First-principles data

## N-vacancy defect near the interface between Si3N4 and GaN(1-100), 1.6 Å inside the GaN layer from interface no. 2, 4-fold Ga coordination
HSE results
remark: one site in one model; not converged with the cell's size; this method missed its lab check
effective correlation energy U for defect charge q = +2: -0.15 eV

## wurtzite ZnO, Cu incorporated on the Zn sublattice adjacent to Al incorporated on the Zn sublattice, charge state 0
r²SCAN results
remark: such values missed their lab check
initial-state ΔE_B(O 1s) w.r.t. perfect crystal (one atom at r = 3.4 Å from defect center, higher-valued of 2 site types at this r): 0.35 eV

## surface reaction Zr(C2H5)I3* + H* → ZrI3* + C2H6* on D0₂₃-structured ZrAl3(110) terminated by Al
harmonic transition-state theory on rev-vdW-DF2 results
remark: this method missed its lab check on barriers
log10 of the forward rate constant in s⁻¹ at 200 °C, per site at unit coverages: 5.4
log10 of the forward rate constant in s⁻¹ at 300 °C, per site at unit coverages: 6.8
log10 of the forward rate constant in s⁻¹ at 400 °C, per site at unit coverages: 7.8
log10 of the backward rate constant in site⁻¹ s⁻¹ at 300 °C and unit coverages: 5.6

## HfO2 (amorphous) contacted on both sides by TiN(001), Ti atom (bonded to 1 O at 2.01 Å and 5 N at 2.05 to 2.14 Å; bonded to the added O; in the electrode's outer plane) at interstitial O (1.9 Å into the amorphous HfO2 from the electrode's outer plane) in a stack
LAK ΔSCF on r²SCAN geometries results
remark: atoms' shifts narrowly missed their lab check; one small model of the interface; the stack has a lower, rebuilt form; includes a wider rearrangement of the stack; atoms move off their sites
Ti 2p core-level shift relative to the same atom in the defect-free structure: 0.14 eV

## cubic La2O3 (Ia-3), H on O's site, with the pure elements as reservoirs
HSE results
remark: a lower state may be missing; not checked against measurements
defect formation energy at mid-gap: 3.44 eV
energetically most favorable charge state, Fermi level halfway between VBM and CBM: 1 e
defect formation energy at the valence band maximum (q = +1): 0.96 eV

## aqueous process yielding P(O)(OH)2(OGeF2(OH)) + SiH3(OH) from H3PO4 + GeF2(OH)(OSiH3), undissociated solutes at 1 mol L⁻¹ in pure water, no explicit solvent molecules
ωB97M-V/C-PCM//B3LYP-D4 results
remark: checked against only a few measurements
change in Gibbs energy on reaction at 25 °C: 23.2 kJ/mol

## amorphous In-Ga-O with In:Ga = 1:5, Ga atom (bonded to 5 O; 1.99 Å from the defect) at an O vacancy (charge +2; the missing O was bonded to 3 Ga; nearest metals Ga at 1.9 Å, Ga at 1.9 Å, Ga at 2.0 Å, Ga at 3.5 Å and Ga at 3.6 Å)
r²SCAN results
remark: not checked against measurements; a learned potential made the glass; without the cell's charged background, about 0.2 eV higher per unit of positive charge; with the core hole its sign may differ
initial-state chemical shift of the Ga 1s binding energy from its mean in the defect-free film: 0.09 eV
Ga 1s binding energy shift in the initial-state approximation, relative to the same atom without the defect: -0.04 eV

## m-ZrO2, Tc incorporated on the Zr sublattice, charge -3, spin 1, about C1 symmetry, nucleus: Zr with 7 O at 2.05 to 2.29 Å, 3.19 Å from the atom with the most spin
DD-PBE0 on HSE06 geometries results
remark: this charge is never the stable one; the ground state is unsure
N↑ − N↓ in the atom's Voronoi cell: 0.004 electrons

## monoclinic (P21/c) ZrO2 with Ho on 12.5% of the cation sites and compensating vacancies on 3.12% of the O sites, stress-free, one quasi-random Zr28Ho4O62 cell
DFT-LDA results
remark: not checked against measurements; 4f levels left out
calculated band gap E_g (counting any defect levels): 3.48 eV

## COOH(ads) on Ru(0001) (1.9 CH3C5H4/nm² preadsorbed), surface cell area 1.59 nm²
RPBE//rev-vdW-DF2 results
remark: the same calculation in rev-vdW-DF2 missed its lab check on clean surfaces; the clean surface's cell may differ in width
change in adsorption energy relative to the clean surface (positive = weaker binding): 0.05 eV

## Ta (P4_2/mnm, #136), B–vacancy complex, most stable of the inequivalent Ta sites, vacancies equilibrated, in B2H6/H2 at 1 bar each, assuming no compound precipitates
PBEsol on rescaled r²SCAN geometries results
remark: not checked against measurements; beyond the dilute limit, so only a formal value
log₁₀ solubility of B (B/host atomic ratio) at 400 °C: 0.6
log₁₀ solubility of B (B/host atomic ratio) at 800 °C: 2.7

## monoclinic HfO2 (P21/c), In on Hf's site next to interstitial Li, charge +1, spin 1/2, about C1 symmetry, nucleus: Li with 5 O at 1.84 to 2.13 Å, 1 In at 2.36 Å and 1 Hf at 2.62 Å, part of the defect, 6.38 Å from the atom with the most spin
DD-PBE0 on HSE06 geometries results
⁷Li Fermi contact coupling A_iso: -0.14 MHz
lithium-7 axial hyperfine parameter (A∥ − a_iso)/2: 0.29 MHz
C_Q(⁷Li): -0.28 MHz
N↑ − N↓ in the atom's Voronoi cell: 0.000 electrons

## bare Si(100), with buckled dimers (p(2×2)), C atom (bonded to 2 H, N and C; C-N 1.50 Å, C-C 1.52 Å; one of 2 alike) of intact adsorbed Hf(NEtMe)4, coverage 0.42 per nm²
r²SCAN ΔSCF on r²SCAN+rVV10 geometries results
remark: its lab check passed, but had no case like this
BE(C 1s) relative to E_vac of the surface prior to adsorption (single-line experimental calibration): 290.91 eV

## bilayer of H-WSeTe (Se-W-Te from the bottom) sliding from AbA BcB to AbA CaC stacking, stacking notation starts at the bottom, capitals mark anions
rev-vdW-DF2 results
remark: not checked against measurements
a (constrained to the monolayer lattice constant a_ML): 3.414 Å
change in the electrostatic potential step (top vacuum minus bottom vacuum): 108.6 mV
2D switchable OOP polarization (half the absolute change in dipole moment per area): 0.481 pC/m

## InGaZnO4 (P2/m, #10), N incorporated on the O sublattice adjacent to N incorporated on the O sublattice, Ga and Zn ordered in rows, charge +1, spin 1/2, on the O site with 2 Ga and 2 Zn at a mean 1.99 Å and the O site with 2 Ga and 2 Zn at a mean 1.99 Å, about C2h symmetry
HSE results
total spin population on the Ga atoms: 0.01 electrons
total spin population on the In atoms: 0.00 electrons
total spin population on the N atoms: 0.83 electrons
total spin population on the O atoms: 0.07 electrons
total spin population on the Zn atoms: 0.09 electrons

## Si dangling bond back-bonded to two Si and one O near the HfO2/Si(001) interface, 0.4 Å into the Si from interface 1, the upper (001) face of Si against HfO2, total charge +1, reaction: Si-H → bare Si + H in a nearby bond
HISS results
remark: one path at one site in one model; the same calculation in HSE06 missed its lab check
transition-state total energy relative to the neutral passivated site plus a hole at the Si valence-band top: 2.48 eV
energy of the final state relative to the neutral passivated site alone and a hole at the valence-band edge of Si: 1.44 eV

## Zr monomer on Pd(100)
GGA-PBEsol results
adatom–surface-atom exchange energy: -0.866 eV

## single C atom inserted into amorphous Ta4N, in one cell, at the highest saddle of the easiest endless path, with nearby atoms Ta 2.00, Ta 2.04, Ta 2.08, Ta 2.11 Å away
r²SCAN results
remark: a learned potential made the glass; no mode is imaginary here, as the unstable one also moves the host
vibrational frequency ν_min of C (lowest of 3 modes, fixed host): 337 cm^-1
partial-Hessian vibrational frequency (only the C atom displaced, middle of three modes): 598 cm^-1
vibration frequency of the stiffest of the three carbon modes in a static host: 665 cm^-1

## HfZrO4 (Pc), C on O's site, on the O site with 1 Hf + 2 Zr neighbours at a mean 2.11 Å, net spin 0 μB at charge 0 and 1 μB at charge -1, in a metastable form at charge -1
r²SCAN results
remark: one charge is never the lowest (negative U); a lower electronic state was found; one vibration describes it poorly; from an extrapolated curve; such values missed their lab check
electron–phonon coupling strength (Huang–Rhys factor) in charge state -1, from the geometry of charge state 0: 85

## amorphous In-Ga oxide (In:Ga = 1:2), O vacancy holding one H (charge 0; with one electron trapped on metals)
r²SCAN results
remark: not checked against measurements; a learned potential made the glass; such forms are almost never the stable ones; some sites may ionize in a larger cell; some sites have a separate and much higher structure than the next lower charge's
rms width of the whole ESR spectrum from In, Ga and H hyperfine splittings (mean of 22 sites): 279.9 mT
minimum standard deviation of the full EPR spectrum due to In, Ga and H hyperfine coupling among 22 sites: 72.3 mT
greatest overall electron spin resonance rms line width due to In, Ga and H hyperfine structure among 22 sites: 898.6 mT
standard deviation (1σ) across 22 sites of the overall rms ESR linewidth from In, Ga and H hyperfine coupling: 255.8 mT

## low quartz (SiO2), O monovacancy adjacent to Ge incorporated on the Si sublattice, total magnetic moment 1 μB for q = +1 and 0 μB for q = 0, metastable configuration at q = 0
HSE results
remark: one charge is never the lowest (negative U); such barriers missed their lab check, and real ones can be far lower
classical barrier for electron capture at charge state +1 (configuration-coordinate diagram): 1.28 eV
E_b (Marcus), electron capture, q = +1: 1.38 eV
E_b,p (classical, CC diagram, q = 0 before capture): 0.96 eV
Marcus barrier height for hole trapping at the defect with charge 0: 0.64 eV

## Hf0.5Zr0.5O2:Sn (Pca2₁, Sn on 6.25% of cation sites), Hf15Zr15Sn2O64 SQS supercell, one configuration, matched to the polar phase's (001) plane at 0% biaxial strain, own lowest-energy orientation
GGA-PBEsol results
remark: not checked against measurements
smallest of the three pseudocubic lattice parameters: 5.033 Å
pseudocubic lattice parameter b_pc, with a_pc ≤ b_pc ≤ c_pc: 5.059 Å
maximum pseudocubic lattice parameter: 5.248 Å

## wurtzite GaN (P6_3mc, #186), interstitial F atom adjacent to Mn incorporated on the Ga sublattice, charge -1, spin 2, about Cs symmetry, nucleus: F with 1 Mn at 1.82 Å and 2 Ga at 2.04 Å, part of the defect, 1.82 Å from the atom with the most spin
PBEsol on HSE06 geometries results
remark: in a test radical the isotropic part was over 25% off the all-electron value
isotropic part of the fluorine-19 hyperfine coupling: 6.70 MHz
anisotropic hf coupling A_aniso of ¹⁹F (A∥ = A_iso + 2A_aniso): -9.46 MHz

## interstitial H near the HfO2/GaAs(110) interface, 1.9 Å into the GaAs from interface 2, the lower (110) face of GaAs against HfO2, bonded to 1 As + 1 Ga at charge +1, bonded to 1 Ga at charge -1
HSE results
remark: one site in one model; a metastable level; includes a wider rearrangement of the stack; not converged with the cell's size; this method missed its lab check; includes rebonding
optical (vertical) defect level for charge 0 → -1, referenced to the valence band edge of GaAs: 1.26 eV
ionic relaxation energy in charge state -1 after a vertical transition from charge state 0: 1.25 eV
ΔQ (0/-1): 15.6 amu^½ Å

## SiH3SiH2 adsorbed on Ru/Si-terminated CsCl-type RuSi(110) precovered with 16.5 Ru per nm², surface cell area 0.97 nm²
rev-vdW-DF2 results
remark: this method missed its lab check on clean surfaces; the program warned about an electronic state; an adsorbed state may be short-lived
E_form using SiH4 gas and H2 gas as references: -2.34 eV

## elementary step WF6* + Al* → WF5* + AlF* on W(110)
harmonic transition-state theory on optB88-vdW//rev-vdW-DF2 results
remark: the same calculation in rev-vdW-DF2 missed its lab check on barriers; an adsorbed state has a lower form, perhaps behind a barrier; the saddle is only one stage's, and another may be higher; DFT didn't follow the whole path
log10 of the forward rate constant in s⁻¹ at 200 °C, per site at unit coverages: 10.1
log10 of the forward rate constant in s⁻¹ at 300 °C, per site at unit coverages: 10.5
log10 of the forward rate constant in s⁻¹ at 400 °C, per site at unit coverages: 10.8

## bare rutile TiO2(110), ordered monolayer of the thiol C6H5F9S (R-SH → RS* + H*, R = 1H,1H,2H,2H-perfluorohexyl, H* on a surface anion), 2-molecule cell, 3.49 molecules/nm²
rev-vdW-DF2 results
remark: sensitive to the slab's thickness; protons moved, so the layer isn't quite the equation's product
number of gauche defects in the chains: 1 per cell
mean number of surface anchoring bonds: 1 per molecule
average adsorbate–substrate bond length d(S–Ti): 2.59 Å

## an O vacancy near the interface of orthorhombic HfO2(100) on amorphous SiO2, 1.9 Å into the amorphous SiO2 from interface 1, at a site bonded to 2 Si
HSE results
remark: one site in one model; the defect moves or rebonds away from this site
total spin magnetic moment (q = +2): 0.00 μ_B
smallest Si-Si interatomic distance across the vacant site (charge state +2): 4.14 Å

## a-InGaZnO (In:Ga:Zn = 10:1:1), O atom (bonded to 3 In and 1 Zn; 2.80 Å from the defect) at an O vacancy holding two H (charge 0; as two H on metals; the missing O was bonded to 2 In and 1 Ga; nearest metals In at 1.8 Å, In at 2.1 Å, Ga at 2.9 Å, In at 3.2 Å and In at 3.5 Å)
LAK on r²SCAN geometries results
remark: such values missed their lab check; a learned potential made the glass
¹⁷O quadrupolar coupling constant C_Q: 3.50 MHz

## a bilayer of α-In2Se3-type In2S3 (fourfold side down) on α-In2Se3-type In2S3 (fourfold side up) in AcBbA BcCaB stacking, under a vertical pressure of 4 GPa, sites lettered from the bottom, anions in capitals
rev-vdW-DF2 with spin-orbit coupling results
remark: not checked against measurements; a layer's own planes slip at some shifts, so it may keep its form only by symmetry
atom-averaged electrostatic potential of the upper layer minus that of the lower layer: 25.4 mV

## gaseous CHF2CF2CH2F, name: 1,1,2,2,3-pentafluoropropane
binary-encounter-Bethe (BEB) theory on G0W0 levels//ωB97X-D3(BJ) results
remark: this method missed its lab check
peak total electron-impact ionisation cross-section: 11.5 Å²

## a-InGaZnO (In:Ga:Zn = 1:1:4), O atom (bonded to 1 Ga and 2 Zn; 3.19 Å from the defect) at an O vacancy (charge 0; the missing O was bonded to 2 In and 2 Zn; nearest metals In at 1.5 Å, Zn at 1.8 Å, Zn at 2.2 Å, Ga at 3.0 Å and In at 3.1 Å)
r²SCAN results
remark: such values missed their lab check; a learned potential made the glass
¹⁷O quadrupolar coupling constant C_Q: 4.02 MHz
quadrupole asymmetry parameter η: 0.32